According to DFT-r2SCAN, Ba₄Zr₃O₁₀ (I4/mmm) has a mean electron mass of 0.55 electron masses. According to DFT-PBEsol, Mg₃BeN₂O (P4/mmm) has a mean electron mass of 0.24 electron masses. According to DFT-PBEsol, KLaSnF₆ (P3) has a mean electron mass of 1.57 electron masses. According to DFT-HSE06, InAl₇N₅P₃ (Pm) has a mean electron mass of 0.31 electron masses. At the DFT-HSE06 level, CuHg2AlTe4 (Cm) shows a mean electron mass of 0.08 electron masses. According to DFT-PBEsol, Ge₂AlTaO₆ (Pmm2) has a mean electron mass of 0.39 electron masses. At the DFT-r2SCAN level, AcGaF₆ (R3̄m) shows a mean electron mass of 0.48 electron masses. At the HSE06+D3(BJ) level, In3GaTeSeS2 (Cm) shows a mean electron mass of 0.17 electron masses. According to HISS, LiScSTe (P3m1) has a mean electron mass of 1.11 electron masses. At the r2SCAN+D3(BJ) level, AsTeCl (P6₃mc) shows a mean electron mass of 0.21 electron masses. At the r2SCAN+D3(BJ) level, CaSc₂SnO₆ (R3) shows a mean electron mass of 0.59 electron masses. According to DFT-PBEsol, potassium hexafluororuthenate(V) (KRuF₆) (P312) (remark: doubtful) has a mean electron mass of 7.20 electron masses. According to DFT-PBEsol, LuGa₄AlP₆ (P3m1) has a mean electron mass of 0.72 electron masses. According to MS-PBEl, BaSiSe₃ (C2/m) has a mean electron mass of 0.75 electron masses. At the DFT-PBEsol level, Ba2SrRe2O8 (R-3m) (remark: not the ground state; doubtful: the gap is so narrow that the bands may be inverted) shows a mean electron mass of 1.30 electron masses. At the DFT-PBEsol level, CdZn3STe3 (R3m) shows a mean electron mass of 0.09 electron masses. At the TM level, B₂GaAl₂N₅ (I4̄m2) shows a mean electron mass of 0.52 electron masses. At the DFT-r2SCAN level, Sc2YN3 (Immm) (remark: doubtful) shows a mean electron mass of 0.23 electron masses. According to DFT-PBEsol, Mg₂SiGeSe₆ (R3) (remark: doubtful: the gap is so narrow that the bands may be inverted) has a mean electron mass of 0.30 electron masses. At the DFT-HSE06 level, AlGa3PAsSb2 (Pm) shows a mean electron mass of 0.13 electron masses. At the DFT-r2SCAN level, NaLi₂AlF₆ (R3̄) shows a mean electron mass of 0.64 electron masses. According to DFT-PBEsol, Rb₅K₃S₄ (Pm) has a mean electron mass of 0.30 electron masses. At the DFT-r2SCAN level, NaSrInF₆ (P312) shows a mean electron mass of 0.61 electron masses. According to DFT-PBEsol, Rb2InBiIBr5 (P1) has a mean electron mass of 0.28 electron masses.